Relaxed structures from a DFT study of the reaction O-InMe(dmp)* + NH3 → O-In(NH2)(dmp)* + CH4 (co-reactant's ligand exchange; following O-H* + InMe2(dmp) → O-InMe(dmp)* + CH4; the grafted In is bonded to one O of the surface; dmp = 3-dimethylaminopropyl) on α-cristobalite SiO2(101) with 4.9 single silanols per nm²

They can include metastable forms, forms that only their symmetry keeps from distorting, and reference structures, such as a clean host or a free molecule. Many lattices were held, and may come from another functional. Learned potentials proposed many of the starting structures, and made any amorphous part.

A slab (6 C, 33 H, 1 In, 2 N, 64 O and 32 Si atoms), relaxed in r2SCAN+rVV10 with the first 40 atoms held:
138
Lattice="12.8567 0 0 -2.0524 12.6918 0 0 0 25" pbc="T T F"
H 7.08 2.814 6
H 3.353 5.987 6
H -0.375 9.16 6
H 8.755 12.333 6
H 1.73 0.184 6.474
H 10.859 3.357 6.474
H 7.132 6.53 6.474
H 3.405 9.703 6.474
O 5.86 1.102 7.332
O 2.133 4.275 7.332
O 11.262 7.448 7.332
O 7.535 10.621 7.332
Si 6.589 2.542 7.355
Si 2.862 5.715 7.355
Si -0.866 8.888 7.355
Si 8.264 12.061 7.355
Si 2.254 0.294 7.843
O 9.266 0.518 7.774
Si 11.383 3.467 7.843
O 5.539 3.691 7.774
Si 7.656 6.64 7.843
O 1.812 6.864 7.774
Si 3.929 9.813 7.843
O 10.942 10.037 7.774
O 0 2.816 7.898
O 9.129 5.989 7.898
O 5.402 9.162 7.898
O 1.675 12.335 7.898
Si 5.232 0.017 8.345
O 2.383 1.84 8.29
Si 1.505 3.19 8.345
O 11.512 5.013 8.29
Si 10.634 6.363 8.345
O 7.785 8.186 8.29
Si 6.907 9.536 8.345
O 4.058 11.358 8.29
O 7.806 2.577 8.414
O 4.078 5.75 8.414
O 0.351 8.923 8.414
O 9.48 12.096 8.414
Si 9.103 1.719 8.852
O 10.409 2.672 8.867
Si 5.378 4.891 8.853
O 6.682 5.847 8.867
Si 1.652 8.069 8.862
O 2.957 9.019 8.865
Si 10.776 11.24 8.852
O -0.773 12.189 8.868
O 5.273 0.621 9.837
O 1.542 3.819 9.831
O 10.67 6.995 9.827
O 6.933 10.19 9.818
O 5.182 4.311 10.349
O 10.523 10.69 10.349
O 8.885 1.158 10.351
O 1.47 7.535 10.381
O 0.085 2.12 11.205
O 9.213 5.304 11.218
O 5.479 8.491 11.182
Si 4.598 0.367 11.279
Si 0.875 3.538 11.268
Si 9.995 6.724 11.26
Si 6.254 9.917 11.25
O 1.745 11.655 11.275
O 3.591 1.601 11.562
O -0.151 4.743 11.606
O 8.967 7.923 11.594
O 5.228 11.106 11.613
Si 9.363 1.342 11.886
Si 5.644 4.516 11.888
Si 1.916 7.741 11.93
Si 11.035 10.853 11.876
O -0.356 10.222 12.028
O 10.841 0.728 12.083
O 7.123 3.921 12.138
O 3.401 7.153 12.186
Si 12.379 1.11 12.348
O 9.49 2.902 12.3
O 5.754 6.083 12.261
O -1.71 12.409 12.328
O 5.749 0.398 12.418
O 2.016 3.533 12.415
Si 8.67 4.291 12.371
O 11.15 6.734 12.395
Si 4.966 7.487 12.355
O 1.979 9.279 12.4
O 7.417 9.916 12.378
Si 1.15 10.685 12.453
Si 3.359 2.682 12.743
Si -0.38 5.871 12.744
Si 8.732 9.049 12.734
O 8.331 0.544 12.837
O 4.596 3.726 12.834
O 0.878 6.883 12.843
O 9.999 10.049 12.836
Si 5.015 12.221 12.776
O 12.552 1.862 13.792
O 8.897 5.022 13.818
O 5.28 8.208 13.785
O 1.225 11.42 13.863
H 3.32 0.944 14.125
O 3.099 1.891 14.141
H 6.202 8.173 14.084
O 8.394 8.307 14.15
H 0.539 1.689 14.238
H -0.433 4.219 14.242
H 9.803 4.974 14.159
O -0.707 5.143 14.168
H 8.661 7.38 14.222
H 4.947 10.535 14.232
O 4.782 11.487 14.208
H -0.655 9.049 14.391
H 3.147 8.427 14.915
H -0.566 12.36 14.949
H 0.77 7.582 15.336
C -1.002 9.275 15.4
H -1.501 10.242 15.402
H 0.065 0.118 15.649
H 11.131 8.502 15.704
In 1.99 10.784 15.74
N -1.014 12.594 15.834
C 3.057 8.904 15.893
H 1.488 0.738 16.192
H 4.071 9.059 16.271
N 0.138 9.307 16.325
H 3.958 0.77 16.356
C 0.782 7.972 16.359
C 2.227 8.032 16.831
H 2.606 7.002 16.866
H 0.173 7.295 16.977
C 2.044 12.562 16.959
H 3.016 12.629 17.453
H -0.766 10.698 17.6
C -0.328 9.701 17.662
H 1.263 12.524 17.721
H 2.275 8.405 17.862
H -1.078 8.988 18.036
H 0.511 9.722 18.361

A slab (6 C, 33 H, 1 In, 2 N, 64 O and 32 Si atoms), relaxed in r2SCAN+rVV10 with the first 40 atoms held:
138
Lattice="12.8567 0 0 -2.0524 12.6918 0 0 0 25" pbc="T T F"
H 7.08 2.814 6
H 3.353 5.987 6
H -0.375 9.16 6
H 8.755 12.333 6
H 1.73 0.184 6.474
H 10.859 3.357 6.474
H 7.132 6.53 6.474
H 3.405 9.703 6.474
O 5.86 1.102 7.332
O 2.133 4.275 7.332
O 11.262 7.448 7.332
O 7.535 10.621 7.332
Si 6.589 2.542 7.355
Si 2.862 5.715 7.355
Si -0.866 8.888 7.355
Si 8.264 12.061 7.355
Si 2.254 0.294 7.843
O 9.266 0.518 7.774
Si 11.383 3.467 7.843
O 5.539 3.691 7.774
Si 7.656 6.64 7.843
O 1.812 6.864 7.774
Si 3.929 9.813 7.843
O 10.942 10.037 7.774
O 0 2.816 7.898
O 9.129 5.989 7.898
O 5.402 9.162 7.898
O 1.675 12.335 7.898
Si 5.232 0.017 8.345
O 2.383 1.84 8.29
Si 1.505 3.19 8.345
O 11.512 5.013 8.29
Si 10.634 6.363 8.345
O 7.785 8.186 8.29
Si 6.907 9.536 8.345
O 4.058 11.358 8.29
O 7.806 2.577 8.414
O 4.078 5.75 8.414
O 0.351 8.923 8.414
O 9.48 12.096 8.414
Si 9.107 1.719 8.855
O 10.409 2.677 8.867
Si 5.378 4.893 8.854
O 6.682 5.847 8.867
Si 1.651 8.068 8.859
O 2.958 9.017 8.864
Si 10.777 11.238 8.852
O -0.776 12.193 8.867
O 5.245 0.636 9.837
O 1.521 3.836 9.82
O 10.66 7 9.826
O 6.943 10.181 9.819
O 10.542 10.662 10.342
O 8.927 1.155 10.361
O 5.182 4.326 10.357
O 1.46 7.523 10.369
O 0.067 2.151 11.227
O 9.182 5.333 11.223
O 5.456 8.51 11.197
Si 6.244 9.927 11.242
O 1.717 11.668 11.248
Si 4.565 0.38 11.282
Si 0.837 3.578 11.25
Si 9.971 6.749 11.256
O 3.572 1.619 11.609
O -0.194 4.779 11.579
O 8.947 7.955 11.578
O 5.227 11.137 11.56
Si 9.377 1.362 11.904
Si 5.636 4.539 11.897
Si 1.903 7.743 11.916
Si 11.043 10.849 11.871
O -0.355 10.213 12.07
O 10.853 0.771 12.182
O 7.11 3.94 12.162
O 3.381 7.134 12.171
O 9.477 2.928 12.296
O 5.745 6.106 12.277
O -1.702 12.413 12.268
O 5.732 0.4 12.414
Si 12.412 1.119 12.38
O 1.995 3.614 12.377
Si 8.658 4.315 12.38
O 11.118 6.761 12.4
Si 4.934 7.499 12.361
O 2 9.286 12.355
O 7.391 9.939 12.386
Si 1.163 10.688 12.447
Si 3.314 2.747 12.739
Si -0.408 5.899 12.731
Si 8.714 9.074 12.728
Si 5.011 12.234 12.734
O 8.319 0.561 12.83
O 4.584 3.748 12.841
O 0.856 6.9 12.829
O 9.982 10.071 12.831
O -0.165 1.814 13.834
O 8.898 5.037 13.829
O 5.212 8.229 13.799
O 1.29 11.422 13.84
H 0.772 1.826 14.095
O -0.735 5.154 14.149
H 6.126 8.179 14.117
O 8.365 8.324 14.138
H 4.991 10.497 14.138
O 4.783 11.443 14.148
O 2.912 2.053 14.157
H -0.412 4.248 14.247
H 9.808 4.99 14.158
H 8.672 7.412 14.228
H 3.415 1.269 14.419
H -1.447 9.125 14.849
H 0.786 8.937 15.113
H 5.473 1.212 15.182
H 3.318 8.844 15.247
H 11.137 7.417 15.261
H 0.809 7.251 15.616
In 2.414 11.378 15.631
C 11.232 8.435 15.678
H -0.309 11.751 15.743
C 0.752 8.286 15.996
C 5.08 0.715 16.073
H 10.285 8.701 16.153
C 3.037 9.369 16.166
H 4.286 1.334 16.499
N 0.212 11.405 16.546
N -0.54 8.53 16.647
H 5.896 0.669 16.798
H 3.947 9.44 16.772
H -0.16 10.462 16.769
C 1.945 8.598 16.906
H 2.348 7.666 17.323
H 0.017 12.02 17.329
H -0.783 6.55 17.385
C -0.765 7.596 17.742
H 1.585 9.179 17.765
H 11.134 7.814 18.219
H 0.025 7.69 18.489

A slab (6 C, 33 H, 1 In, 2 N, 64 O and 32 Si atoms), relaxed in r2SCAN+rVV10 with the first 40 atoms held:
138
Lattice="12.8567 0 0 -2.0524 12.6918 0 0 0 25" pbc="T T F"
H 7.08 2.814 6
H 3.353 5.987 6
H -0.375 9.16 6
H 8.755 12.333 6
H 1.73 0.184 6.474
H 10.859 3.357 6.474
H 7.132 6.53 6.474
H 3.405 9.703 6.474
O 5.86 1.102 7.332
O 2.133 4.275 7.332
O 11.262 7.448 7.332
O 7.535 10.621 7.332
Si 6.589 2.542 7.355
Si 2.862 5.715 7.355
Si -0.866 8.888 7.355
Si 8.264 12.061 7.355
Si 2.254 0.294 7.843
O 9.266 0.518 7.774
Si 11.383 3.467 7.843
O 5.539 3.691 7.774
Si 7.656 6.64 7.843
O 1.812 6.864 7.774
Si 3.929 9.813 7.843
O 10.942 10.037 7.774
O 0 2.816 7.898
O 9.129 5.989 7.898
O 5.402 9.162 7.898
O 1.675 12.335 7.898
Si 5.232 0.017 8.345
O 2.383 1.84 8.29
Si 1.505 3.19 8.345
O 11.512 5.013 8.29
Si 10.634 6.363 8.345
O 7.785 8.186 8.29
Si 6.907 9.536 8.345
O 4.058 11.358 8.29
O 7.806 2.577 8.414
O 4.078 5.75 8.414
O 0.351 8.923 8.414
O 9.48 12.096 8.414
Si 9.107 1.719 8.855
O 10.409 2.677 8.867
Si 5.378 4.893 8.853
O 6.682 5.847 8.867
Si 1.651 8.068 8.858
O 2.957 9.017 8.864
Si 10.777 11.237 8.852
O -0.776 12.193 8.867
O 5.24 0.639 9.838
O 1.52 3.837 9.82
O 10.663 7 9.826
O 6.945 10.181 9.819
O 10.541 10.661 10.342
O 8.929 1.155 10.361
O 5.183 4.326 10.356
O 1.459 7.514 10.366
O 0.072 2.147 11.226
O 9.188 5.329 11.221
O 5.456 8.51 11.196
Si 6.248 9.925 11.243
Si 4.565 0.381 11.286
Si 0.838 3.576 11.251
Si 9.975 6.747 11.255
O 1.719 11.668 11.25
O 3.574 1.617 11.625
O -0.194 4.774 11.583
O 8.948 7.951 11.578
O 5.232 11.136 11.562
Si 9.382 1.361 11.904
Si 5.642 4.54 11.895
Si 1.907 7.735 11.911
Si 11.047 10.844 11.87
O -0.352 10.208 12.064
O 10.857 0.768 12.18
O 7.114 3.939 12.157
O 3.384 7.125 12.163
O 9.482 2.926 12.298
O 5.754 6.108 12.273
O 2.008 9.28 12.341
O -1.697 12.408 12.269
O 5.738 0.401 12.412
Si 12.417 1.115 12.379
O 1.996 3.612 12.378
Si 8.663 4.313 12.378
O 11.121 6.76 12.4
Si 4.935 7.496 12.358
O 7.394 9.934 12.387
Si 1.168 10.679 12.443
Si 3.318 2.755 12.747
Si -0.405 5.898 12.733
Si 8.717 9.068 12.728
Si 5.016 12.235 12.734
O 8.324 0.56 12.832
O 4.591 3.753 12.841
O 0.86 6.898 12.829
O 9.986 10.066 12.829
O -0.161 1.81 13.833
O 8.899 5.037 13.827
O 5.207 8.225 13.798
O 1.294 11.398 13.842
H 0.774 1.82 14.099
H 6.12 8.174 14.12
O 8.372 8.318 14.138
H 4.988 10.499 14.14
O 4.786 11.447 14.149
O 2.916 2.089 14.179
H 9.809 4.991 14.156
O -0.733 5.158 14.153
H 8.672 7.403 14.225
H -0.405 4.255 14.255
H 3.485 1.387 14.522
H -1.394 9.157 14.825
H 5.471 1.261 15.147
H 0.836 8.959 15.124
H 11.18 7.455 15.258
H 3.37 8.883 15.308
In 2.424 11.413 15.622
H 0.845 7.283 15.659
C 11.27 8.48 15.662
H -0.292 11.8 15.729
C 5.106 0.753 16.045
C 0.786 8.325 16.018
H 10.316 8.755 16.117
C 3.065 9.422 16.211
H 4.339 1.372 16.519
N 0.225 11.456 16.535
N -0.515 8.586 16.644
H 5.953 0.691 16.733
H 3.961 9.517 16.834
H -0.145 10.511 16.756
C 1.966 8.653 16.942
H 0.026 12.07 17.317
H -0.799 6.624 17.414
H 2.366 7.727 17.376
C -0.762 7.674 17.753
H 1.591 9.242 17.789
H 11.139 7.918 18.224
H 0.026 7.766 18.503

A slab (6 C, 33 H, 1 In, 2 N, 64 O and 32 Si atoms), relaxed in r2SCAN+rVV10 with the first 40 atoms held:
138
Lattice="12.8567 0 0 -2.0524 12.6918 0 0 0 25" pbc="T T F"
H 7.08 2.814 6
H 3.353 5.987 6
H -0.375 9.16 6
H 8.755 12.333 6
H 1.73 0.184 6.474
H 10.859 3.357 6.474
H 7.132 6.53 6.474
H 3.405 9.703 6.474
O 5.86 1.102 7.332
O 2.133 4.275 7.332
O 11.262 7.448 7.332
O 7.535 10.621 7.332
Si 6.589 2.542 7.355
Si 2.862 5.715 7.355
Si -0.866 8.888 7.355
Si 8.264 12.061 7.355
Si 2.254 0.294 7.843
O 9.266 0.518 7.774
Si 11.383 3.467 7.843
O 5.539 3.691 7.774
Si 7.656 6.64 7.843
O 1.812 6.864 7.774
Si 3.929 9.813 7.843
O 10.942 10.037 7.774
O 0 2.816 7.898
O 9.129 5.989 7.898
O 5.402 9.162 7.898
O 1.675 12.335 7.898
Si 5.232 0.017 8.345
O 2.383 1.84 8.29
Si 1.505 3.19 8.345
O 11.512 5.013 8.29
Si 10.634 6.363 8.345
O 7.785 8.186 8.29
Si 6.907 9.536 8.345
O 4.058 11.358 8.29
O 7.806 2.577 8.414
O 4.078 5.75 8.414
O 0.351 8.923 8.414
O 9.48 12.096 8.414
Si 10.776 11.239 8.842
Si 9.108 1.721 8.854
O 10.409 2.678 8.864
Si 5.376 4.889 8.857
O 6.68 5.845 8.867
Si 1.65 8.07 8.861
O 2.96 9.014 8.865
O -0.776 12.191 8.869
O 5.29 0.64 9.826
O 1.539 3.833 9.824
O 10.671 7.002 9.825
O 6.907 10.155 9.84
O 10.522 10.644 10.321
O 8.947 1.161 10.362
O 5.173 4.305 10.352
O 1.436 7.559 10.382
O 0.082 2.153 11.222
O 9.171 5.337 11.197
Si 9.976 6.741 11.249
O 1.775 11.636 11.211
Si 4.605 0.361 11.258
Si 0.876 3.567 11.262
O 5.478 8.506 11.31
Si 6.258 9.928 11.301
O 3.573 1.58 11.531
O -0.144 4.772 11.605
O 8.964 7.952 11.583
O 5.261 11.144 11.658
Si 11.062 10.839 11.827
Si 9.402 1.386 11.901
Si 5.626 4.497 11.897
Si 1.894 7.764 11.927
O -0.334 10.208 12.005
O 7.115 3.919 12.138
O 3.355 7.115 12.143
O 10.874 0.782 12.187
O -1.683 12.402 12.224
O 9.516 2.957 12.278
O 5.707 6.061 12.285
O 5.746 0.402 12.403
Si 12.436 1.111 12.363
O 2.024 3.552 12.401
Si 8.655 4.319 12.358
O 11.119 6.732 12.397
Si 4.905 7.457 12.414
O 1.993 9.298 12.415
O 7.442 9.928 12.411
Si 1.167 10.714 12.424
Si 3.341 2.652 12.72
Si -0.396 5.895 12.742
Si 8.761 9.061 12.744
O 8.344 0.62 12.839
O 4.598 3.667 12.838
O 0.841 6.928 12.847
O 10.035 10.066 12.83
Si 5.042 12.285 12.801
O -0.1 1.751 13.836
O 8.878 5.058 13.803
O 1.227 11.542 13.778
O 5.06 8.076 13.906
H 0.849 1.844 14.036
H 3.21 0.875 14.052
O 2.982 1.828 14.082
H 9.783 5.007 14.144
O -0.718 5.166 14.169
H 8.633 7.366 14.192
H 5.936 8.349 14.203
O 8.54 8.329 14.182
H -0.386 4.267 14.282
O 4.943 11.651 14.283
H 4.237 11.019 14.463
H -0.959 8.34 14.645
H 10.996 10.665 14.669
H -1.288 12.183 14.772
H 3.058 9.295 14.914
H 1.132 7.513 15.254
N -1.323 11.293 15.263
C -1.178 8.255 15.713
In 1.043 10.924 15.846
H 11.443 7.204 15.936
H 10.798 8.855 15.942
C 2.775 9.584 15.931
H 10.985 11.454 16.103
C 1.093 7.76 16.319
H 3.619 10.122 16.377
N -0.025 8.714 16.496
H 2.357 0.767 16.628
H 3.188 7.547 16.594
C 2.438 8.336 16.738
H 0.862 6.829 16.863
C 0.713 12.608 17.181
H 3.696 0.233 17.655
H 2.437 8.557 17.812
C -0.397 8.83 17.907
H -1.199 9.564 18.016
H 0.003 12.339 17.969
H -0.746 7.867 18.311
H 0.457 9.166 18.497

A slab (6 C, 33 H, 1 In, 2 N, 64 O and 32 Si atoms), relaxed in r2SCAN+rVV10 with the first 40 atoms held:
138
Lattice="12.8567 0 0 -2.0524 12.6918 0 0 0 25" pbc="T T F"
H 7.08 2.814 6
H 3.353 5.987 6
H -0.375 9.16 6
H 8.755 12.333 6
H 1.73 0.184 6.474
H 10.859 3.357 6.474
H 7.132 6.53 6.474
H 3.405 9.703 6.474
O 5.86 1.102 7.332
O 2.133 4.275 7.332
O 11.262 7.448 7.332
O 7.535 10.621 7.332
Si 6.589 2.542 7.355
Si 2.862 5.715 7.355
Si -0.866 8.888 7.355
Si 8.264 12.061 7.355
Si 2.254 0.294 7.843
O 9.266 0.518 7.774
Si 11.383 3.467 7.843
O 5.539 3.691 7.774
Si 7.656 6.64 7.843
O 1.812 6.864 7.774
Si 3.929 9.813 7.843
O 10.942 10.037 7.774
O 0 2.816 7.898
O 9.129 5.989 7.898
O 5.402 9.162 7.898
O 1.675 12.335 7.898
Si 5.232 0.017 8.345
O 2.383 1.84 8.29
Si 1.505 3.19 8.345
O 11.512 5.013 8.29
Si 10.634 6.363 8.345
O 7.785 8.186 8.29
Si 6.907 9.536 8.345
O 4.058 11.358 8.29
O 7.806 2.577 8.414
O 4.078 5.75 8.414
O 0.351 8.923 8.414
O 9.48 12.096 8.414
Si 10.776 11.238 8.841
Si 9.108 1.721 8.854
O 10.409 2.678 8.864
Si 5.376 4.889 8.857
O 6.68 5.845 8.867
Si 1.65 8.07 8.861
O 2.96 9.014 8.864
O -0.777 12.192 8.869
O 5.29 0.643 9.824
O 1.535 3.831 9.826
O 10.67 7.002 9.824
O 6.907 10.157 9.838
O 10.521 10.641 10.32
O 8.948 1.16 10.362
O 5.172 4.305 10.352
O 1.44 7.557 10.381
O 0.074 2.161 11.233
O 9.169 5.34 11.199
Si 9.973 6.744 11.248
O 1.763 11.648 11.205
Si 4.602 0.367 11.255
Si 0.873 3.573 11.267
O 5.475 8.509 11.305
Si 6.255 9.93 11.297
O 3.574 1.591 11.528
O -0.141 4.784 11.611
O 8.96 7.956 11.577
O 5.257 11.147 11.65
Si 11.059 10.839 11.826
Si 9.399 1.386 11.903
Si 5.624 4.5 11.897
Si 1.895 7.772 11.926
O -0.337 10.209 12.009
O 7.113 3.922 12.138
O 10.87 0.782 12.194
O 3.355 7.124 12.152
O -1.687 12.403 12.218
O 9.511 2.957 12.276
O 5.706 6.064 12.281
O 5.742 0.403 12.401
Si 12.433 1.112 12.368
O 2.022 3.557 12.404
Si 8.653 4.32 12.358
O 11.115 6.741 12.397
Si 4.907 7.463 12.414
O 1.997 9.311 12.399
O 7.438 9.932 12.409
Si 1.164 10.722 12.419
Si 3.34 2.657 12.721
Si -0.397 5.91 12.744
Si 8.755 9.063 12.74
O 8.338 0.621 12.839
O 4.597 3.673 12.84
O 0.838 6.945 12.849
O 10.031 10.066 12.829
Si 5.038 12.285 12.797
O -0.099 1.737 13.845
O 8.877 5.058 13.804
O 1.225 11.547 13.775
O 5.077 8.085 13.903
H 0.851 1.835 14.04
H 3.213 0.877 14.054
O 2.982 1.83 14.081
H 9.781 5.003 14.147
O -0.723 5.192 14.175
H 8.637 7.364 14.185
H 5.962 8.327 14.199
O 8.527 8.326 14.175
H -0.355 4.312 14.317
O 4.937 11.641 14.276
H 4.255 10.978 14.435
H 10.984 10.652 14.673
H -1.135 8.309 14.773
H 2.934 9.184 14.848
H -1.293 12.17 14.756
H 0.962 7.461 15.287
N -1.328 11.284 15.256
In 1.017 10.89 15.834
C -1.307 8.268 15.853
C 2.695 9.485 15.873
H 11.282 7.234 16.12
H 10.703 8.91 16.099
H 10.989 11.454 16.1
H 3.571 10 16.282
C 0.975 7.717 16.351
H 3.073 7.443 16.54
H 2.385 0.742 16.627
N -0.105 8.704 16.567
C 2.354 8.256 16.706
H 0.742 6.798 16.912
C 0.742 12.58 17.173
H 3.741 0.196 17.623
H 2.405 8.487 17.777
C -0.401 8.857 17.992
H 0.05 12.325 17.981
H -1.183 9.609 18.125
H -0.747 7.91 18.436
H 0.488 9.191 18.53

A slab (6 C, 33 H, 1 In, 2 N, 64 O and 32 Si atoms), relaxed in r2SCAN+rVV10 with the first 40 atoms held:
138
Lattice="12.8567 0 0 -2.0524 12.6918 0 0 0 25" pbc="T T F"
H 7.08 2.814 6
H 3.353 5.987 6
H -0.375 9.16 6
H 8.755 12.333 6
H 1.73 0.184 6.474
H 10.859 3.357 6.474
H 7.132 6.53 6.474
H 3.405 9.703 6.474
O 5.86 1.102 7.332
O 2.133 4.275 7.332
O 11.262 7.448 7.332
O 7.535 10.621 7.332
Si 6.589 2.542 7.355
Si 2.862 5.715 7.355
Si -0.866 8.888 7.355
Si 8.264 12.061 7.355
Si 2.254 0.294 7.843
O 9.266 0.518 7.774
Si 11.383 3.467 7.843
O 5.539 3.691 7.774
Si 7.656 6.64 7.843
O 1.812 6.864 7.774
Si 3.929 9.813 7.843
O 10.942 10.037 7.774
O 0 2.816 7.898
O 9.129 5.989 7.898
O 5.402 9.162 7.898
O 1.675 12.335 7.898
Si 5.232 0.017 8.345
O 2.383 1.84 8.29
Si 1.505 3.19 8.345
O 11.512 5.013 8.29
Si 10.634 6.363 8.345
O 7.785 8.186 8.29
Si 6.907 9.536 8.345
O 4.058 11.358 8.29
O 7.806 2.577 8.414
O 4.078 5.75 8.414
O 0.351 8.923 8.414
O 9.48 12.096 8.414
Si 10.776 11.239 8.849
Si 9.108 1.721 8.851
O 10.409 2.678 8.866
Si 5.377 4.889 8.855
O 6.68 5.846 8.867
Si 1.652 8.07 8.86
O 2.959 9.017 8.865
O -0.773 12.188 8.869
O 5.271 0.612 9.84
O 1.543 3.839 9.82
O 10.674 6.999 9.825
O 6.911 10.176 9.829
O 5.176 4.296 10.346
O 10.516 10.673 10.339
O 8.93 1.159 10.354
O 1.457 7.552 10.382
O 0.101 2.123 11.183
Si 0.87 3.55 11.249
O 9.17 5.343 11.207
O 5.476 8.501 11.247
Si 4.604 0.35 11.285
Si 9.986 6.743 11.254
Si 6.253 9.926 11.279
O 1.77 11.627 11.291
O 3.577 1.572 11.562
O -0.174 4.734 11.592
O 8.982 7.96 11.584
O 5.243 11.128 11.654
Si 9.398 1.383 11.888
Si 5.635 4.493 11.887
Si 1.904 7.733 11.932
Si 11.041 10.852 11.858
O -0.356 10.204 12.005
O 10.87 0.772 12.149
O 7.12 3.909 12.136
O 3.382 7.131 12.168
O 9.52 2.951 12.268
O 5.733 6.061 12.256
O -1.684 12.412 12.274
O 5.755 0.402 12.422
Si 12.426 1.121 12.351
O 2.021 3.555 12.386
Si 8.661 4.314 12.36
O 11.135 6.725 12.396
Si 4.943 7.462 12.379
O 7.426 9.928 12.395
O 1.962 9.26 12.451
Si 1.138 10.674 12.464
Si 3.338 2.669 12.726
Si -0.398 5.857 12.737
Si 8.745 9.067 12.743
O 8.343 0.617 12.831
O 4.597 3.684 12.833
O 0.868 6.858 12.829
O 10.005 10.08 12.845
Si 5.05 12.271 12.797
O -0.171 1.861 13.788
O 8.883 5.038 13.811
O 5.192 8.114 13.849
O 1.163 11.438 13.861
H 3.207 0.931 14.112
H 0.753 1.84 14.087
O 2.985 1.88 14.111
H 6.11 8.191 14.145
H -0.44 4.202 14.237
H 9.784 4.976 14.159
O -0.721 5.125 14.16
H 8.683 7.381 14.213
O 8.438 8.314 14.157
H -0.397 8.671 14.223
O 4.943 11.625 14.276
H 4.629 10.718 14.363
H -1.106 11.959 14.821
H 1.414 7.612 15.143
H 3.521 9.142 15.081
H 10.18 11.645 15.068
C -0.815 8.679 15.231
H 11.275 9.448 15.298
H 11.597 7.693 15.435
N -1.792 11.781 15.552
In 1.593 10.923 15.871
C 3.188 9.471 16.07
H -1.885 12.65 16.068
C 1.25 7.874 16.192
N 0.246 8.968 16.209
H 2.604 0.706 16.421
H 4.052 9.882 16.598
H 0.822 6.989 16.686
H 3.241 7.403 16.77
C 2.582 8.28 16.81
C 0.925 12.594 17.057
C -0.358 9.115 17.542
H -1.072 9.939 17.51
H 3.801 0.293 17.657
H 0.124 12.271 17.724
H -0.877 8.191 17.835
H 2.451 8.509 17.875
H 0.412 9.333 18.286

A slab (6 C, 33 H, 1 In, 2 N, 64 O and 32 Si atoms), relaxed in r2SCAN+rVV10 with the first 40 atoms held:
138
Lattice="12.8567 0 0 -2.0524 12.6918 0 0 0 25" pbc="T T F"
H 7.08 2.814 6
H 3.353 5.987 6
H -0.375 9.16 6
H 8.755 12.333 6
H 1.73 0.184 6.474
H 10.859 3.357 6.474
H 7.132 6.53 6.474
H 3.405 9.703 6.474
O 5.86 1.102 7.332
O 2.133 4.275 7.332
O 11.262 7.448 7.332
O 7.535 10.621 7.332
Si 6.589 2.542 7.355
Si 2.862 5.715 7.355
Si -0.866 8.888 7.355
Si 8.264 12.061 7.355
Si 2.254 0.294 7.843
O 9.266 0.518 7.774
Si 11.383 3.467 7.843
O 5.539 3.691 7.774
Si 7.656 6.64 7.843
O 1.812 6.864 7.774
Si 3.929 9.813 7.843
O 10.942 10.037 7.774
O 0 2.816 7.898
O 9.129 5.989 7.898
O 5.402 9.162 7.898
O 1.675 12.335 7.898
Si 5.232 0.017 8.345
O 2.383 1.84 8.29
Si 1.505 3.19 8.345
O 11.512 5.013 8.29
Si 10.634 6.363 8.345
O 7.785 8.186 8.29
Si 6.907 9.536 8.345
O 4.058 11.358 8.29
O 7.806 2.577 8.414
O 4.078 5.75 8.414
O 0.351 8.923 8.414
O 9.48 12.096 8.414
Si 9.104 1.719 8.853
O 10.409 2.673 8.867
Si 5.378 4.892 8.853
O 6.682 5.847 8.867
Si 1.652 8.069 8.861
O 2.957 9.019 8.865
Si 10.776 11.24 8.851
O -0.773 12.189 8.868
O 5.272 0.622 9.837
O 1.54 3.82 9.83
O 10.669 6.996 9.827
O 6.934 10.189 9.819
O 10.521 10.688 10.348
O 8.892 1.158 10.353
O 5.182 4.313 10.35
O 1.468 7.533 10.379
O 0.082 2.122 11.206
O 9.209 5.305 11.217
O 5.473 8.494 11.181
Si 6.25 9.918 11.249
Si 4.594 0.369 11.278
Si 0.87 3.541 11.266
Si 9.99 6.726 11.258
O 1.738 11.659 11.272
O 3.59 1.606 11.56
O -0.155 4.745 11.604
O 8.962 7.925 11.59
O 5.226 11.11 11.608
Si 9.362 1.345 11.891
Si 5.641 4.52 11.89
Si 1.913 7.742 11.928
Si 11.032 10.853 11.874
O -0.36 10.22 12.027
O 10.84 0.735 12.101
O 7.119 3.926 12.144
O 3.397 7.154 12.187
O 9.485 2.906 12.304
O 5.75 6.087 12.264
O -1.711 12.409 12.322
O 5.745 0.398 12.418
Si 12.382 1.112 12.352
O 2.011 3.538 12.413
Si 8.667 4.295 12.373
O 11.145 6.737 12.394
Si 4.961 7.491 12.356
O 1.978 9.282 12.393
O 7.411 9.916 12.379
Si 1.147 10.686 12.449
Si 3.355 2.687 12.741
Si -0.385 5.875 12.742
Si 8.728 9.05 12.733
O 8.327 0.545 12.837
O 4.592 3.73 12.835
O 0.874 6.885 12.841
O 9.994 10.051 12.834
Si 5.011 12.222 12.774
O -0.286 1.86 13.796
O 8.898 5.03 13.818
O 5.275 8.215 13.785
O 1.224 11.418 13.86
H 3.312 0.949 14.126
O 3.085 1.895 14.137
H 6.196 8.176 14.085
O 8.394 8.305 14.148
H 0.586 1.733 14.202
H -0.434 4.226 14.247
H 9.806 4.985 14.155
O -0.716 5.147 14.166
H 8.658 7.376 14.216
H 4.949 10.53 14.225
O 4.777 11.482 14.203
H -0.695 9.078 14.386
H 3.096 8.377 14.891
H -0.553 12.365 14.967
H 0.705 7.582 15.319
C -1.034 9.306 15.398
H -1.515 10.283 15.406
H 0.109 0.191 15.671
H 11.086 8.546 15.701
In 1.99 10.756 15.728
C 3.021 8.853 15.87
N -0.983 12.613 15.856
H 1.559 0.736 16.209
H 4.038 8.986 16.244
C 0.728 7.967 16.343
N 0.111 9.314 16.317
H 4.009 0.741 16.354
H 2.534 6.959 16.84
C 2.176 7.997 16.81
H 0.109 7.298 16.961
C 2.078 12.529 16.955
H 3.052 12.575 17.446
H -0.755 10.72 17.602
C -0.343 9.711 17.658
H 1.298 12.503 17.718
H 2.237 8.365 17.842
H -1.112 9.016 18.028
H 0.497 9.704 18.356
